Computed values

At the RPBE-D3(0) on r2SCAN+rVV10 geometries level, one Ne atom on free-standing monolayer 1T-HfS2 with one S vacancy in the upper face (remark: r2SCAN+rVV10 missed its lab check on the few such cases measured) shows an adsorption energy (in its physisorption well on the upper side, negative if bound) of -0.069 eV and an adsorption energy (in its physisorption well on the way out below, negative if bound) of -0.040 eV.
At the r2SCAN+rVV10 level, the reaction As2(g) → As2* (adsorption of a growth species) on H-covered InP(001)-2×2 (one H on each dimer, 1.39 nm² cell) (remark: not checked against measurements) shows an energy change on adsorption ΔE of -0.95 eV.
At the RPBE-D3//r2SCAN+rVV10 level, AlCl₃ on fluorinated alpha-Al₂O₃(0001) with 15.3 bridge-bonded F per nm² (molecularly adsorbed at 0.73 per nm²) (remark: not checked against measurements) shows a ΔE_ads relative to ½ Al₂Cl₆(g) of 0.26 eV.
According to RPBE on rescaled rev-vdW-DF2 geometries, N* on Al/Ir-terminated IrAl(110) (most favorable site, 2.0 N atoms nm⁻²) (remark: the same calculation in rev-vdW-DF2 missed its lab check on pure metals) has an adsorption energy for NH₃(g) + * → N* + 3/2 H₂(g) (negative if exothermic) of 1.52 eV.
According to ωB97M-V//r2SCAN+rVV10, AlMe3 adsorbed on fluorinated wurtzite ZnO(10-10), with 11.9 F per nm² (coverage 0.75 per nm², intact) (remark: not checked against measurements; the surface is metastable, as it has a lower form; a bond of the surface opens) has an adsorption energy relative to ½ Al2Me6 of -1.06 eV.
According to RPBE-D3//r2SCAN+rVV10, Me2AlCl on H-terminated Ge(110) (one H per top-layer Ge atom) (molecularly adsorbed at 0.74 per nm²) (remark: not checked against measurements) has an adsorption energy referenced to half a gas-phase [AlMe2Cl]2 molecule of 0.04 eV.
At the rev-vdW-DF2//r2SCAN+rVV10 level, the reaction GaCH3(g) → GaCH3* (adsorption of a growth species) on clean (111)B surface of GaAs with 2×2 reconstruction (1.66 nm² supercell) (remark: not checked against measurements; a bond of the slab itself opens) shows an energy change on adsorption ΔE of -1.63 eV.
According to BEEF-vdW on rescaled rev-vdW-DF2 geometries, atomic N on the W(110) surface (1.8 N atoms/nm², most stable site) (remark: the same calculation in rev-vdW-DF2 missed its lab check on pure metals) has an adsorption energy for NH₃(g) + * → N* + 3/2 H₂(g) (negative if exothermic) of -1.01 eV.
At the HSE06-D3(BJ) on r2SCAN+rVV10 geometries level, one He atom on free-standing monolayer 1H-MoS2 with one Mo vacancy (remark: r2SCAN+rVV10 missed its lab check on the few such cases measured) shows an adsorption energy E_ads in the physisorbed state (negative when bound) of -0.030 eV and an energy in the potential well inside the pore with respect to the isolated gas species of 0.60 eV.
At the r2SCAN+rVV10 level, the reaction P2(g) → P2* (adsorption of a growth species) on clean Si(001)-(2×1) with its surface layer replaced by Ge (2.36 nm² supercell) (remark: not checked against measurements) shows an energy change on adsorption ΔE of -2.55 eV.
According to RPBE-D3//r2SCAN+rVV10, AlCl₃ adsorbate on a hydroxylated monoclinic ZrO₂(-111) surface with a bridging OH coverage of 4.5 per nm² (molecularly adsorbed at 0.75 per nm²) (remark: not checked against measurements; a bond of the surface opens) has a ΔE_ads relative to ½ Al₂Cl₆(g) of -2.44 eV.
At the RPBE//r2SCAN+rVV10 level, the reaction GaCH3(g) → GaCH3* (adsorption of a growth species) on InN(11-20) surface without adsorbates (1.40 nm² supercell) (remark: not checked against measurements) shows an energy change on adsorption ΔE of -1.62 eV.
At the BEEF-vdW on rescaled rev-vdW-DF2 geometries level, P_ad on RuAl(100) (Al termination) (most favorable site, 1.4 P atoms nm⁻²) (remark: the same calculation in rev-vdW-DF2 missed its lab check on pure metals) shows an adsorption energy for PH₃(g) + * → P* + 3/2 H₂(g) (negative if exothermic) of -1.37 eV.
According to r2SCAN+rVV10, AlMe2Cl adsorbed on bare rutile SnO2(110) (coverage 0.78 per nm², intact) (remark: not checked against measurements; depends on the slab's thickness; at best metastable, as a reacted form is lower in r2SCAN+rVV10) has an adsorption energy referenced to half a gas-phase [AlMe2Cl]2 molecule of -2.25 eV.
At the HSE06-D3(BJ) on r2SCAN+rVV10 geometries level, one Xe atom on free-standing monolayer h-BN with a ten-atom hole (two fused rings) whose 8 rim atoms each carry one H (the relaxed defect's two sides differ, and one is called the upper) (remark: r2SCAN+rVV10 missed its lab check on the few such cases measured) shows an adsorption energy (in its physisorption well on the upper side, negative if bound) of -0.191 eV and an adsorption energy (in its physisorption well on the way out below, negative if bound) of -0.168 eV.
According to rev-vdW-DF2//r2SCAN+rVV10, AlCl₃ on hydroxylated β-phase Ga₂O₃(010), 5.8 terminal and 5.8 bridging OH per nm² (molecularly adsorbed at 0.73 per nm²) (remark: not checked against measurements; at best metastable, as a reacted form is lower in r2SCAN+rVV10) has a ΔE_ads relative to ½ Al₂Cl₆(g) of -1.65 eV.
At the r2SCAN+rVV10 level, one Ar atom on free-standing monolayer h-BN with a divacancy (remark: r2SCAN+rVV10 missed its lab check on the few such cases measured) shows an adsorption energy E_ads in the physisorbed state (negative when bound) of -0.102 eV.
According to r2SCAN+rVV10, the reaction AlCH3(g) → AlCH3* (adsorption of a growth species) on clean GaN(11-20) (1.14 nm² cell) (remark: not checked against measurements) has an adsorption energy (negative if bound) of -3.14 eV.
At the RPBE on rescaled rev-vdW-DF2 geometries level, B(ads) on the Ru (0001) facet (most favorable site, 1.7 B atoms nm⁻²) (remark: the same calculation in rev-vdW-DF2 missed its lab check on pure metals) shows an adsorption energy for BH₃(g) + * → B* + 3/2 H₂(g) (negative if exothermic) of -0.85 eV.
At the r2SCAN+rVV10 level, AlMe3 adsorbed on AlN(0001), with NH2 on three in four of the top Al atoms and NH3 on the rest (molecularly adsorbed at 1.00 per nm²) (remark: not checked against measurements; the slab has an unscreened polarization field) shows an adsorption energy relative to ½ Al2Me6 of -0.61 eV.
At the r2SCAN+rVV10 on rescaled rev-vdW-DF2 geometries level, atomic Si on the Al-terminated Al3Ta(110) surface (1.4 Si atoms/nm², most stable site) (remark: the same calculation in rev-vdW-DF2 missed its lab check on pure metals; metastable, as a structure with a displaced host atom lies lower) shows an adsorption energy (Si taken from solid Si, negative if exothermic) of 0.65 eV.
At the BEEF-vdW on rescaled rev-vdW-DF2 geometries level, atomic N on the ferromagnetic Co(0001) surface (most favorable site, 2.1 N atoms nm⁻²) (remark: the same calculation in rev-vdW-DF2 missed its lab check on pure metals) shows an adsorption energy for NH₃(g) + * → N* + 3/2 H₂(g) (negative if exothermic) of 0.62 eV.
At the rev-vdW-DF2 level, atomic Cl on the stepped Mo(321) surface (1.8 Cl atoms/nm², most stable site) (remark: this method missed its lab check on pure metals) shows an adsorption energy (Cl taken from gaseous HCl minus ½ H2, negative if exothermic) of -2.41 eV.
At the rev-vdW-DF2 level, atomic F on the Al-terminated γ-TiAl(110) surface (indices of the four-atom cell, 1.5 F atoms/nm², most stable site) (remark: this method missed its lab check on pure metals) shows an adsorption energy (F taken from gaseous HF minus ½ H2, negative if exothermic) of -1.57 eV.
According to RPBE-D3//r2SCAN+rVV10, AlMe3 adsorbed on bare hexagonal La2O3(0001) (molecularly adsorbed at 0.83 per nm²) (remark: not checked against measurements) has an adsorption energy relative to ½ Al2Me6 of -1.54 eV.
At the rev-vdW-DF2 level, AlCl₃/TiN(111) (Ti-terminated, clean) (molecularly adsorbed at 1.08 per nm²) (remark: the same calculation in r2SCAN+rVV10 missed its lab check; at best metastable, as a reacted form is lower in r2SCAN+rVV10) shows a ΔE_ads relative to ½ Al₂Cl₆(g) of -2.27 eV.
At the ωB97M-V//r2SCAN+rVV10 level, AlMe2Cl adsorbed on bare tetragonal SrTiO3(001), TiO2-ended (molecularly adsorbed at 0.83 per nm²) (remark: not checked against measurements; partly dissociated, with a bond stretched by over 18%; the real surface's reconstruction is left out; at best metastable, as a reacted form is lower in r2SCAN+rVV10) shows an adsorption energy referenced to half a gas-phase [AlMe2Cl]2 molecule of -2.24 eV.
At the RPBE-D3//r2SCAN+rVV10 level, AlMe2Cl adsorbed on fluorinated anatase TiO2(101), with 5.2 terminal F and 5.2 bridging F per nm² (molecularly adsorbed at 0.86 per nm²) (remark: not checked against measurements; a bond of the surface opens) shows an adsorption energy referenced to half a gas-phase [AlMe2Cl]2 molecule of 0.04 eV.
At the rev-vdW-DF2 level, Cl(ads) on the Ir (111) facet (most favorable site, 1.7 Cl atoms nm⁻²) (remark: this method missed its lab check on pure metals) shows an adsorption energy (Cl taken from gaseous HCl minus ½ H2, negative if exothermic) of -0.94 eV.
According to vdW-DF2, AlMe3 adsorbed on bare cubic TaN(100), distorted (molecularly adsorbed at 0.65 per nm²) (remark: the same calculation in r2SCAN+rVV10 missed its lab check; the clean slab has a lower form in this method; the thin slab distorts; the surface is metastable, as it has a lower form) has an adsorption energy relative to ½ Al2Me6 of -1.06 eV.
At the RPBE-D3(0) on r2SCAN+rVV10 geometries level, one H2 molecule on free-standing graphene with a divacancy whose 4 rim atoms are replaced by O (remark: r2SCAN+rVV10 missed its lab check on the few such cases measured) shows an adsorption energy E_ads in the physisorbed state (negative when bound) of -0.078 eV.
At the rev-vdW-DF2//r2SCAN+rVV10 level, the reaction As2(g) → As2* (adsorption of a growth species) on bare Si(111)-(2×2) surface with adatoms (1.54 nm² supercell) (remark: not checked against measurements; a bond of the slab itself opens; includes a rearrangement of the surface) shows an energy change on adsorption ΔE of -2.98 eV.